Relaxed structures from a DFT study of these cases:
- an O vacancy with 2 N in place of 2 O beside it near the interface of orthorhombic HfO2(100) on amorphous SiO2
- an O vacancy near the interface of orthorhombic HfO2(100) on amorphous SiO2

They can include metastable forms and reference structures, such as a clean host or a free molecule. Learned potentials proposed many of the starting structures, and made any amorphous part.

A periodic cell (Hf50N2O171Si37, charge -1, net moment 1 μB), relaxed in r2SCAN:
260
Lattice="11.2608 0 0 0.0512 11.2991 0 0 0 25.829" pbc="T T T"
O 9.664 7.97 0.012
O 11.179 10.212 0.034
O 6.726 1.069 0.133
O 2.904 6.006 0.136
O 4.965 7.624 0.21
O 9.287 1.911 0.321
O 0.375 6.77 0.32
O 7.258 8.844 0.258
O 4.864 4.126 0.412
O 2.463 10.907 0.394
Hf 2.41 1.833 0.96
Hf 9.092 4.122 0.974
Hf 1.123 4.968 0.992
Hf 3.563 9.28 1.085
Hf 11.258 8.571 1.204
Hf 4.629 5.857 1.29
Hf 6.815 10.684 1.262
Hf 5.886 2.785 1.363
Hf 8.202 7.376 1.402
Hf 10.433 0.602 1.454
O 8.767 10.699 1.743
O 4.233 1.582 1.782
O 10.882 3.688 1.861
O 6.572 6.164 1.86
O 1.87 8.408 1.872
O 7.68 3.305 2.432
O 2.023 3.37 2.425
O 5.313 10.04 2.389
O 0.955 1.078 2.477
O 3.176 5.546 2.615
O 8.869 5.578 2.569
O 4.163 7.852 2.635
O 9.891 7.892 2.557
O 6.473 1.002 2.715
O 11.002 10.181 2.681
O 0.715 6.107 2.943
O 5.286 3.999 3.014
O 7.479 8.624 2.981
O 3.017 10.654 3.043
O 9.776 1.597 3.133
Hf 4.601 0.5 3.612
Hf 0.264 2.824 3.629
Hf 7.041 5.085 3.642
Hf 2.424 7.291 3.613
Hf 9.245 9.645 3.726
Hf 7.927 1.785 4.035
Hf 3.41 4.046 3.999
Hf 10.265 6.272 4.027
Hf 5.635 8.547 3.965
Hf 1.264 10.822 4.004
O 3.463 1.943 4.447
O 10.284 4.197 4.523
O 5.794 6.478 4.455
O 1.233 8.727 4.482
O 8.055 11.028 4.52
O 9.525 8.062 5.045
O 5.032 10.301 5.014
O 0.497 1.276 5.082
O 7.269 3.539 5.053
O 2.732 5.787 5.08
O 1.652 3.529 5.166
O 8.421 5.796 5.183
O 3.924 8.034 5.235
O 6.151 1.27 5.279
O 10.67 10.325 5.264
O 4.648 4.224 5.692
O 0.147 6.481 5.732
O 6.913 8.769 5.67
O 2.417 11.01 5.75
O 9.116 1.978 5.791
Hf 2.285 1.791 6.278
Hf 9.06 4.06 6.287
Hf 4.543 6.3 6.26
Hf 0.081 8.585 6.28
Hf 6.803 10.83 6.282
Hf 5.825 2.844 6.636
Hf 1.356 5.087 6.647
Hf 8.079 7.383 6.588
Hf 3.609 9.611 6.626
Hf 10.33 0.591 6.658
O 4.128 1.667 7.097
O 6.38 6.196 7.095
O 1.921 8.409 7.082
O 8.645 10.732 7.147
O 10.88 3.901 7.18
O 3.137 5.614 7.636
O 9.857 7.923 7.617
O 5.376 10.148 7.62
O 0.842 1.123 7.74
O 7.621 3.387 7.702
O 2.006 3.334 7.771
O 8.732 5.652 7.783
O 11.063 10.156 7.828
O 6.48 1.112 7.922
O 4.255 7.904 7.859
O 7.472 8.488 8.33
O 5.25 3.921 8.364
O 0.765 6.174 8.355
O 3.022 10.733 8.38
O 9.721 1.62 8.493
Hf 2.499 7.334 8.847
Hf 9.219 9.636 8.832
Hf 4.657 0.619 8.934
Hf 0.169 2.825 8.921
Hf 6.91 5.188 8.885
Hf 10.149 6.341 9.203
Hf 7.831 1.905 9.302
Hf 3.418 3.89 9.289
Hf 5.667 8.613 9.293
Hf 1.236 10.858 9.311
O 1.386 8.803 9.623
O 5.62 6.5 9.695
O 3.513 1.961 9.782
O 10.151 4.223 9.779
O 8.202 11.14 9.929
O 2.713 5.771 10.239
O 9.415 8.076 10.215
O 5.086 10.377 10.209
O 1.491 3.613 10.256
O 10.652 10.227 10.318
O 7.187 3.684 10.36
O 8.315 5.934 10.389
O 0.463 1.236 10.547
O 6.124 1.399 10.577
O 3.885 8.08 10.594
O 6.88 8.846 11
O 8.938 2.168 11.145
O 4.582 4.226 11.053
O 11.138 6.317 11.131
Hf 0.108 8.395 11.196
O 2.236 10.693 11.231
Hf 8.934 4.252 11.449
Hf 9.688 0.357 11.483
Hf 4.41 6.271 11.453
Hf 1.238 4.96 11.624
Hf 6.579 10.861 11.644
Hf 8.219 7.592 11.886
Hf 5.856 2.967 12.063
O 6.346 6.311 12.159
O 1.703 8.146 12.32
Hf 3.308 9.269 12.316
Hf 1.455 0.909 12.381
O 10.693 3.844 12.447
O 8.302 10.959 12.57
O 9.865 8.73 12.693
O 2.716 5.771 12.808
O 8.785 5.839 12.977
O 5.927 1.165 13.063
O 5.12 10.231 13.078
N 11.087 11.199 13.073
O 3.27 0.768 13.227
N 1.732 3.066 13.178
O 7.45 3.791 13.172
O 4.526 7.534 13.247
O 4.506 3.283 13.516
Si 6.062 7.13 13.586
O 7.231 8.204 13.605
Si 4.711 0.363 13.826
Si 0.274 3.668 13.815
Si 10.362 9.81 13.87
Si 7.816 5.124 14.103
O 0.601 5.271 14.138
Si 3.085 3.292 14.249
O 2.809 9.627 14.243
Si 2.145 5.875 14.362
O 6.472 5.917 14.629
O 0.255 8.971 14.649
O 10.823 2.694 14.85
O 9.2 9.864 15.048
O 2.954 4.708 15.1
Si 1.777 8.822 15.147
O 2.143 7.231 15.19
O 8.759 4.981 15.414
O 4.814 0.586 15.451
O 2.856 2.229 15.479
O 0.435 0.355 15.984
Si 11.009 1.797 16.184
O 9.464 7.453 16.257
Si 4.124 1.775 16.354
O 5.063 3.113 16.473
Si 9.175 9.059 16.464
Si 9.403 5.877 16.618
O 9.501 1.519 16.697
O 1.728 9.423 16.676
O 10.811 5.153 17.013
Si 0.572 10.467 17.115
O 0.549 2.731 17.242
O 7.499 3.149 17.251
O 7.744 9.208 17.298
O 10.395 9.718 17.343
Si 6.019 3.624 17.663
O 3.715 1.386 17.886
Si 8.671 2.252 17.867
O 6.058 5.213 18.023
O 8.599 5.691 17.99
Si 11.067 3.92 18.054
O 0.958 11.269 18.477
O 9.711 3.229 18.652
O 7.977 1.116 18.767
Si 7.058 8.975 18.779
Si 7.292 5.871 18.883
O 5.553 2.848 19.002
O 5.454 9.156 19.138
O 7.239 7.436 19.19
Si 4.288 1.9 19.327
O 0.722 4.402 19.27
O 1.351 6.956 19.678
O 7.836 9.967 19.793
Si 0.35 10.963 19.941
Si 8.433 0.13 19.954
O 10.019 0.053 19.971
O 0.514 9.382 20.113
O 4.813 0.629 20.153
O 7.441 5.107 20.295
Si 1.202 5.483 20.338
O 3.301 2.686 20.37
O 3.094 8.833 20.42
Si 1.574 8.284 20.583
Si 4.714 8.862 20.578
O 2.65 5.122 20.922
O 1.009 0.488 21.119
O 5.091 4.373 21.189
O 7.985 0.797 21.332
O 5.2 7.489 21.296
Si 3.581 3.921 21.421
Si 6.612 4.646 21.602
O 0.194 5.561 21.608
Si 4.736 0.242 21.727
O 5.132 9.974 21.69
O 7.293 3.287 22.133
O 1.114 7.955 22.105
O 3.285 0.466 22.338
Si 7.269 1.705 22.419
Si 1.714 0.689 22.545
O 5.759 1.151 22.589
O 6.546 5.804 22.74
Si 0.48 6.623 22.81
Si 5.489 7.037 22.833
O 3.398 3.681 23.019
O 1.41 2.163 23.142
O 4.116 6.673 23.592
O 10.384 6.753 23.667
O 6.189 8.223 23.712
O 1.262 10.902 23.65
O 8.132 1.489 23.771
O 1.646 6.184 23.819
Si 2.534 2.861 24.13
Si 2.855 6.939 24.618
O 3.325 1.732 24.949
O 2.692 8.47 25.114
Si 5.884 8.671 25.22
Si 1.162 11.061 25.242
Si 7.923 1.937 25.28
Si 10.173 6.424 25.26
O 1.894 3.578 25.493
O 10.662 4.781 25.528
O 7.42 3.43 25.64
O 5.208 10.093 25.605
O 0.598 1.227 25.77
O 8.617 5.881 25.794

A periodic cell (Hf50N2O171Si37, charge -1, net moment 1 μB), relaxed in r2SCAN:
260
Lattice="11.2608 0 0 0.0512 11.2991 0 0 0 25.829" pbc="T T T"
O 11.155 10.223 0.037
O 6.702 1.073 0.121
O 2.869 6.016 0.145
O 9.273 1.876 0.249
O 4.934 7.645 0.21
O 0.349 6.761 0.308
O 7.242 8.845 0.266
O 4.869 4.148 0.399
O 2.446 10.919 0.381
Hf 9.08 4.098 0.94
Hf 2.406 1.842 0.952
Hf 1.098 4.96 0.975
Hf 3.551 9.305 1.095
Hf 11.26 8.571 1.183
Hf 6.818 10.694 1.25
Hf 5.883 2.79 1.334
Hf 4.62 5.875 1.278
Hf 10.425 0.614 1.437
Hf 8.204 7.375 1.4
O 8.766 10.703 1.733
O 4.232 1.593 1.767
O 10.873 3.666 1.83
O 6.56 6.181 1.855
O 1.861 8.411 1.88
O 7.681 3.309 2.391
O 2.027 3.392 2.423
O 5.327 10.044 2.38
O 0.961 1.088 2.455
O 9.906 7.893 2.545
O 3.214 5.562 2.645
O 8.869 5.581 2.562
O 4.163 7.87 2.628
O 6.471 1.011 2.7
O 11.007 10.189 2.664
O 0.728 6.096 2.933
O 5.303 3.991 3.011
O 7.497 8.619 2.981
O 3.028 10.663 3.003
O 9.777 1.613 3.104
Hf 4.608 0.509 3.594
Hf 0.28 2.84 3.614
Hf 7.048 5.093 3.629
Hf 2.435 7.301 3.615
Hf 9.259 9.651 3.711
Hf 5.648 8.555 3.947
Hf 7.933 1.796 4.005
Hf 3.437 4.061 4.012
Hf 10.279 6.276 4.019
Hf 1.273 10.839 3.978
O 3.492 1.963 4.437
O 10.301 4.211 4.493
O 5.815 6.488 4.457
O 1.259 8.749 4.486
O 8.068 11.04 4.493
O 0.518 1.293 5.036
O 7.284 3.548 5.024
O 9.543 8.075 5.041
O 5.058 10.311 4.984
O 2.76 5.808 5.108
O 1.677 3.549 5.181
O 8.446 5.8 5.194
O 3.931 8.051 5.205
O 10.693 10.341 5.238
O 6.163 1.285 5.276
O 9.137 2 5.736
O 4.672 4.239 5.71
O 0.19 6.508 5.714
O 6.927 8.773 5.663
O 2.465 11.048 5.701
Hf 2.318 1.809 6.263
Hf 9.078 4.06 6.272
Hf 4.581 6.337 6.257
Hf 0.099 8.61 6.268
Hf 6.832 10.842 6.262
Hf 10.345 0.617 6.617
Hf 5.868 2.855 6.63
Hf 8.096 7.401 6.589
Hf 3.643 9.641 6.593
Hf 1.389 5.13 6.656
O 4.141 1.723 7.141
O 10.912 3.966 7.129
O 6.423 6.187 7.095
O 1.94 8.48 7.106
O 8.661 10.758 7.118
O 0.868 1.139 7.639
O 9.895 7.916 7.611
O 5.392 10.196 7.585
O 7.643 3.406 7.675
O 3.191 5.637 7.681
O 2.034 3.375 7.821
O 8.781 5.655 7.822
O 4.314 7.922 7.779
O 11.031 10.181 7.807
O 6.523 1.131 7.911
O 7.509 8.507 8.317
O 3.064 10.753 8.348
O 9.748 1.747 8.379
O 5.307 3.916 8.4
O 0.789 6.215 8.368
Hf 9.213 9.689 8.844
Hf 4.742 0.61 8.921
Hf 0.201 2.862 8.86
Hf 6.962 5.196 8.901
Hf 2.555 7.435 8.878
Hf 10.177 6.409 9.17
Hf 1.255 10.849 9.245
Hf 7.901 1.875 9.324
Hf 3.505 4.039 9.26
Hf 5.67 8.602 9.3
O 5.728 6.506 9.728
O 1.242 8.758 9.654
O 10.382 4.344 9.844
O 3.56 1.967 9.901
O 8.306 11.208 9.883
O 5.227 10.405 10.145
O 2.733 5.789 10.222
O 9.52 8.117 10.189
O 0.483 1.338 10.263
O 1.64 3.53 10.348
O 10.669 10.317 10.335
O 7.295 3.69 10.362
O 8.425 5.918 10.397
O 3.897 8.035 10.383
O 6.166 1.426 10.569
O 6.907 8.813 11.011
O 2.251 11.031 11.035
O 9.105 2.192 11.14
O 4.566 4.284 11.076
O 11.282 6.569 11.058
Hf 0.091 8.625 11.391
Hf 2.187 1.786 11.478
Hf 9.051 4.233 11.474
Hf 1.248 5.1 11.533
Hf 4.378 6.434 11.53
Hf 9.867 0.371 11.629
Hf 6.541 10.808 11.727
Hf 8.156 7.488 11.881
Hf 5.976 3.029 12.026
O 6.375 6.168 12.165
O 1.72 8.674 12.41
O 10.864 4.004 12.469
O 8.367 10.917 12.487
O 2.448 6.126 12.783
O 9.811 8.314 12.841
O 5.994 1.244 13.036
O 8.858 5.738 12.992
Hf 1.912 10.514 13.043
O 3.345 0.844 13.093
N 1.989 3.371 13.05
N 11.058 10.575 13.051
O 7.642 3.654 13.176
O 5.241 10.278 13.206
O 4.701 3.35 13.524
O 4.571 7.169 13.475
O 7.239 8.005 13.634
Si 6.117 6.872 13.677
Si 4.786 0.425 13.799
Si 0.493 3.708 13.804
Si 10.236 9.413 14.003
Si 7.986 4.965 14.148
Si 3.278 3.503 14.207
Si 2.185 6.012 14.423
O 0.714 5.201 14.472
O 11.107 2.5 14.622
O 6.633 5.687 14.693
O 2.535 9.894 14.828
O 0.118 8.703 14.93
O 3.249 4.945 14.97
O 9.021 9.657 15.066
O 4.772 0.699 15.422
O 2.896 2.438 15.398
O 2.188 7.283 15.393
O 8.935 4.841 15.461
Si 1.624 8.793 15.541
O 0.316 0.25 16.04
Si 11.059 1.783 16.067
Si 4.085 1.873 16.329
O 9.337 7.362 16.39
O 9.493 1.718 16.455
O 5.077 3.153 16.544
Si 8.955 8.948 16.527
Si 9.415 5.782 16.716
O 0.595 2.74 17.112
O 1.381 9.322 17.078
O 10.854 5.178 17.168
O 7.496 9.095 17.276
Si 0.251 10.47 17.277
O 7.499 3.06 17.393
O 10.057 9.747 17.431
O 3.591 1.465 17.84
Si 8.767 2.189 17.811
Si 6.027 3.553 17.777
Si 11.146 3.849 18.06
O 8.565 5.534 18.053
O 6.04 5.124 18.194
O 0.38 0.146 18.569
O 8.317 0.878 18.615
O 9.813 3.111 18.647
Si 6.909 8.879 18.787
Si 7.304 5.8 18.986
O 5.546 2.69 19.058
O 5.309 8.976 19.13
O 7.259 7.377 19.235
Si 4.189 1.854 19.314
O 0.812 4.257 19.3
O 1.247 6.873 19.659
O 7.605 9.951 19.772
Si 8.358 0.024 19.973
O 0.613 9.395 19.983
O 4.591 0.508 20.09
Si 0.167 10.925 20.076
Si 1.194 5.404 20.345
O 3.277 2.69 20.387
O 7.49 5.092 20.427
Si 1.501 8.207 20.548
O 3.046 8.66 20.501
O 9.885 10.975 20.466
Si 4.65 8.75 20.61
O 2.665 5.146 20.936
O 0.903 0.513 21.147
O 7.75 0.944 21.126
O 5.096 4.38 21.176
O 5.218 7.418 21.335
Si 3.586 3.93 21.421
O 0.191 5.462 21.624
Si 4.625 0.172 21.679
Si 6.59 4.641 21.689
O 5.07 9.914 21.667
O 0.927 7.936 22.043
O 3.196 0.38 22.336
O 7.206 3.28 22.274
Si 7.142 1.683 22.389
O 5.632 1.121 22.521
Si 1.646 0.687 22.556
O 6.502 5.772 22.847
Si 0.414 6.582 22.788
Si 5.467 7.021 22.887
O 3.403 3.686 23.019
O 1.403 2.172 23.146
O 4.078 6.695 23.626
O 10.32 6.7 23.649
O 8.03 1.366 23.715
O 6.174 8.229 23.726
O 1.184 10.903 23.654
O 1.608 6.229 23.801
Si 2.538 2.863 24.124
Si 2.807 6.962 24.633
O 3.328 1.735 24.942
O 2.639 8.489 25.132
Si 7.899 1.904 25.217
Si 10.146 6.412 25.25
Si 5.867 8.684 25.229
Si 1.137 11.069 25.243
O 1.896 3.582 25.484
O 10.649 4.77 25.507
O 7.423 3.408 25.577
O 5.194 10.107 25.604
O 0.59 1.241 25.761
O 8.601 5.87 25.795
O 9.649 7.965 25.825

A periodic cell (Hf50N2O171Si37), relaxed in r2SCAN:
260
Lattice="11.2608 0 0 0.0512 11.2991 0 0 0 25.829" pbc="T T T"
O 9.645 7.967 0.026
O 11.174 10.207 0.023
O 6.704 1.07 0.129
O 2.898 6.009 0.156
O 4.959 7.611 0.205
O 9.262 1.906 0.325
O 0.354 6.759 0.347
O 7.242 8.83 0.267
O 4.836 4.112 0.431
O 2.457 10.901 0.395
Hf 2.402 1.824 0.951
Hf 9.08 4.111 0.97
Hf 1.109 4.955 0.981
Hf 3.546 9.257 1.066
Hf 11.241 8.569 1.199
Hf 6.79 10.678 1.244
Hf 4.615 5.852 1.293
Hf 10.415 0.589 1.435
Hf 5.866 2.772 1.365
Hf 8.186 7.362 1.405
O 8.742 10.676 1.746
O 4.213 1.566 1.802
O 10.869 3.671 1.859
O 6.559 6.141 1.87
O 1.851 8.399 1.883
O 2.006 3.348 2.449
O 7.663 3.29 2.438
O 5.31 10.021 2.397
O 0.933 1.056 2.469
O 3.17 5.526 2.629
O 8.854 5.557 2.58
O 4.152 7.83 2.625
O 9.881 7.873 2.566
O 6.456 0.982 2.712
O 10.979 10.165 2.67
O 5.27 3.967 3.038
O 0.702 6.08 2.962
O 7.466 8.579 3.009
O 9.753 1.579 3.126
O 3.005 10.632 3.052
Hf 4.584 0.475 3.609
Hf 0.243 2.799 3.618
Hf 7.021 5.057 3.641
Hf 2.405 7.269 3.602
Hf 9.223 9.623 3.713
Hf 7.901 1.764 4.015
Hf 3.389 4.018 3.999
Hf 10.246 6.244 4.02
Hf 5.614 8.519 3.956
Hf 1.242 10.798 3.983
O 3.45 1.912 4.474
O 10.271 4.171 4.532
O 5.767 6.449 4.465
O 1.206 8.699 4.489
O 8.024 10.999 4.526
O 5.012 10.266 5.027
O 0.474 1.245 5.059
O 7.24 3.506 5.053
O 2.705 5.757 5.088
O 9.495 8.033 5.061
O 1.634 3.492 5.204
O 8.403 5.757 5.202
O 3.887 8.004 5.218
O 10.638 10.297 5.239
O 6.107 1.24 5.28
O 4.617 4.192 5.711
O 0.127 6.453 5.741
O 6.876 8.725 5.7
O 2.4 10.986 5.741
O 9.086 1.952 5.77
Hf 4.522 6.272 6.241
Hf 2.258 1.748 6.271
Hf 9.034 4.015 6.281
Hf 0.043 8.55 6.253
Hf 6.784 10.796 6.265
Hf 10.293 0.568 6.617
Hf 5.792 2.81 6.629
Hf 1.316 5.055 6.637
Hf 8.05 7.337 6.593
Hf 3.583 9.576 6.607
O 6.364 6.129 7.089
O 1.883 8.407 7.096
O 4.073 1.655 7.179
O 10.852 3.886 7.191
O 8.612 10.694 7.154
O 3.107 5.565 7.637
O 0.805 1.074 7.67
O 7.568 3.347 7.691
O 9.84 7.85 7.654
O 5.355 10.119 7.658
O 8.722 5.579 7.824
O 4.23 7.862 7.822
O 10.987 10.099 7.775
O 6.451 1.055 7.895
O 1.961 3.301 7.864
O 9.701 1.65 8.427
O 5.205 3.863 8.394
O 0.722 6.143 8.361
O 7.459 8.417 8.353
O 3.005 10.687 8.366
Hf 2.477 7.306 8.849
Hf 9.172 9.597 8.836
Hf 4.673 0.549 8.916
Hf 0.169 2.792 8.93
Hf 6.856 5.136 8.884
Hf 10.132 6.293 9.19
Hf 1.154 10.755 9.185
Hf 7.821 1.841 9.273
Hf 3.375 3.989 9.293
Hf 5.607 8.584 9.279
O 1.201 8.655 9.622
O 5.603 6.499 9.669
O 10.292 4.249 9.905
O 8.155 11.087 9.894
O 3.491 1.872 9.965
O 2.711 5.739 10.168
O 0.48 1.192 10.293
O 8.314 5.849 10.348
O 9.519 8.025 10.275
O 10.639 10.222 10.273
O 4.984 10.345 10.273
O 7.2 3.621 10.363
O 6.075 1.381 10.532
O 1.582 3.437 10.466
O 3.821 8.09 10.538
O 6.879 8.842 10.935
O 8.956 2.064 11.044
O 4.583 4.232 11.016
O 11.232 6.425 11.087
O 2.144 10.742 11.065
Hf 0.188 8.463 11.37
Hf 9.742 0.28 11.537
Hf 2.198 1.5 11.468
Hf 8.912 4.111 11.471
Hf 4.311 6.293 11.455
Hf 6.614 10.884 11.605
Hf 8.083 7.45 11.728
Hf 0.969 4.852 11.913
Hf 5.808 2.982 12.086
O 6.32 6.277 12.091
Hf 3.391 9.541 12.257
O 1.819 8.342 12.375
O 10.572 3.444 12.537
O 8.26 11.061 12.57
O 2.708 5.718 12.706
O 10.215 9.446 12.666
O 3.464 0.578 12.834
O 8.802 5.78 12.894
O 5.981 1.206 13.053
N 1.655 2.825 13.097
O 5.318 10.194 13.105
O 7.43 3.774 13.169
O 4.558 7.538 13.205
N 10.884 0.623 13.287
O 4.318 3.228 13.433
Si 0.044 2.307 13.534
Si 6.076 7.106 13.543
O 7.327 8.109 13.498
O 0.522 5.625 13.737
Si 4.79 0.336 13.776
Si 10.561 10.312 14.039
Si 7.859 5.116 14.085
Si 2.895 3.279 14.226
Si 2.01 5.975 14.236
O 3.088 9.717 14.254
O 6.49 5.895 14.573
O 0.517 9.432 14.621
O 2.675 4.707 15
O 10.997 2.688 15.051
O 2.169 7.337 15.068
Si 1.984 8.959 15.116
O 9.368 10.047 15.15
O 4.782 0.633 15.376
O 8.793 5.021 15.385
O 2.796 2.208 15.45
O 0.503 0.357 16.154
O 9.556 7.505 16.153
Si 4.101 1.817 16.3
Si 11.076 1.794 16.383
O 5.034 3.163 16.392
Si 9.312 9.1 16.493
Si 9.464 5.929 16.564
O 1.938 9.444 16.686
O 9.542 1.515 16.83
O 10.841 5.178 17.003
O 7.479 3.156 17.186
Si 0.741 10.408 17.198
O 7.873 9.236 17.32
O 10.583 9.612 17.394
O 0.569 2.725 17.465
Si 6.005 3.671 17.586
O 3.715 1.422 17.833
Si 8.647 2.319 17.901
O 6.08 5.264 17.928
O 8.611 5.809 17.915
Si 11.046 3.99 18.108
O 1.143 11.142 18.586
O 9.641 3.36 18.664
O 7.919 1.228 18.837
Si 7.3 5.92 18.814
Si 7.106 9.02 18.777
O 5.509 2.928 18.931
O 5.491 9.216 19.122
O 7.231 7.474 19.183
Si 4.27 1.955 19.278
O 0.679 4.508 19.316
O 1.372 7.04 19.732
O 10.052 0.133 19.804
O 7.869 10.023 19.792
Si 8.464 0.19 19.944
Si 0.36 10.98 19.986
O 4.81 0.691 20.106
O 7.425 5.124 20.213
O 3.28 2.73 20.331
O 0.448 9.417 20.32
Si 1.208 5.562 20.373
O 3.092 8.94 20.416
Si 4.721 8.93 20.552
Si 1.594 8.351 20.661
O 2.65 5.162 20.951
O 0.945 0.567 21.16
O 5.095 4.372 21.169
O 5.161 7.543 21.28
O 8.098 0.802 21.373
Si 3.579 3.942 21.405
Si 6.622 4.669 21.537
O 0.191 5.626 21.635
Si 4.743 0.304 21.679
O 5.154 10.039 21.662
O 7.338 3.322 22.069
O 1.23 7.959 22.199
O 3.29 0.524 22.299
Si 7.306 1.745 22.382
Si 1.719 0.725 22.55
O 5.785 1.21 22.521
O 6.548 5.837 22.671
Si 5.475 7.054 22.798
Si 0.506 6.648 22.851
O 3.413 3.682 23.009
O 1.411 2.183 23.18
O 4.115 6.67 23.586
O 1.298 10.911 23.647
O 10.399 6.79 23.694
O 6.176 8.227 23.701
O 8.118 1.539 23.768
O 1.639 6.141 23.87
Si 2.557 2.876 24.133
Si 2.861 6.923 24.619
O 3.342 1.744 24.962
O 2.683 8.454 25.122
Si 5.876 8.658 25.211
Si 1.161 11.059 25.233
Si 7.897 1.947 25.277
Si 10.162 6.423 25.268
O 1.904 3.577 25.507
O 10.649 4.774 25.528
O 5.198 10.08 25.607
O 7.395 3.435 25.66
O 0.589 1.221 25.768
O 8.608 5.875 25.801
